Simulation summary

DFT (PBEsol) gives monoclinic Hg8S3Se6Te3Zn4 (No. 8) an energy of mixing from Hg4Zn2Se3Te3 and Hg4Zn2Se3S3 in the P3m1 structure of 3.162 meV/atom.